[r2SCAN+U] Co3F8 (#2): heat of formation = -2.17 eV atom⁻¹
[r2SCAN+rVV10] Hf2CdSrO6 (#146): heat of formation = -3.24 eV atom⁻¹
[r2SCAN+U] Ni2Na2Rb3F12 (#160): heat of formation = -2.49 eV atom⁻¹
[r2SCAN+rVV10] Lu3Ca2P4 (#166): heat of formation = -1.52 eV atom⁻¹